DFT results

compound  case  functional  remark  molecular adsorption energy (negative if bound) [eV]
bare Ru(0001) surface  tetrakis(dimethylamido)hafnium adsorbed on a full inhibitor layer of (dimethylamino)trimethylsilane (bound by SiMe3(NMe2) → SiC5H14N* + ½ H2; 1.9 per nm²), cell footprint 1.57 nm²  r2SCAN+rVV10  not checked against measurements  -0.71
amorphous SiO₂ surface bearing 4.1 OH groups per nm²  triethylaluminium adsorbed on a full inhibitor layer of (dimethylamino)trimethylsilane (bound by SiMe3(NMe2) + H* → SiC3H9* + C2H7N; 2.8 per nm²), cell footprint 1.45 nm²  rev-vdW-DF2//r2SCAN+rVV10  not checked against measurements; one patch of a glass that a learned potential made; the slab has a lower form  -0.59
β-Si₃N₄(0001) surface with OH and NH densities of 6.0 and 6.0 nm⁻², respectively  tricarbonyl(trimethylenemethane)ruthenium adsorbed on a full inhibitor layer of (dimethylamino)trimethylsilane (bound by SiMe3(NMe2) + H* → SiC3H9* + C2H7N; 2.0 per nm²), less one molecule per cell,, cell footprint 1.50 nm²  ωB97M-V//r2SCAN+rVV10  not checked against measurements; the slab has a lower form  -0.77
bare Cu(111) surface  hexamethyldisilazane adsorbed, cell footprint 0.88 nm²  optB88-vdW//r2SCAN+rVV10  not checked against measurements; crowded by its periodic images  -0.86
bare W(110)  MoCl5 adsorbed, 1.13 nm² cell  rev-vdW-DF2//r2SCAN+rVV10  this method missed its lab check on desorption; a lower, reacted state exists; its electronic state is in doubt  -6.19
amorphous Al₂O₃ surface bearing 7.2 OH groups per nm²  MoCl5 adsorbed on a full inhibitor layer of pyrrole (bound by pyrrole + OH* → C4H4N* + H2O; 2.7 per nm²), less one molecule per cell,, cell footprint 1.11 nm²  rev-vdW-DF2//r2SCAN+rVV10  not checked against measurements; one patch of a glass that a learned potential made; the slab has a lower form  -1.47
bare TiN(100) surface  MoCl5 adsorbed on a full inhibitor layer of aniline (bound by aniline → C6H6N* + ½ H2; 4.5 per nm²), less one molecule per cell,, cell footprint 1.78 nm²  optB88-vdW//r2SCAN+rVV10  not checked against measurements; the adsorbed precursor is ionized, so this holds only at about one per cell  -1.42
bare Mo(110) surface  MoO2Br2 adsorbed, cell footprint 1.12 nm²  optB88-vdW//r2SCAN+rVV10  not checked against measurements; the adsorbed molecule has a nearly broken bond  -5.04
native oxide of molybdenum, modeled as amorphous MoO₃ with 4.1 OH per nm²  bis(acetylacetonato)dioxomolybdenum adsorbed, cell footprint 1.46 nm²  rev-vdW-DF2//r2SCAN+rVV10  not checked against measurements; one patch of a glass that a learned potential made  -1.55